Q: What does HSE give for hexagonal PPtY (P63/mmc)?
A: The theoretical energy band gap is 0.00 eV.

Q: What does r²SCAN give for tetragonal BIr2RuY (P4/mmm)?
A: The spectral reflectance R(λ) at 450 nm is 51 %, the spectral reflectance R(λ) at 550 nm is 49 %, the spectral reflectance R(λ) at 633 nm is 44 % and the spectral reflectance R(λ) at 650 nm is 44 %.

Task: estimate the r²SCAN result for monoclinic F6GdK2Rb (C2/m).
Answer: shortest Gd–F bond length 2.22 Å, shortest K–F bond length 2.61 Å and shortest Rb–F bond length 2.72 Å

Q: What does r2SCAN+rVV10 give for monoclinic Ca2Sb3Zn2 (C2/m)?
A: The E_form is -0.71 eV per atom.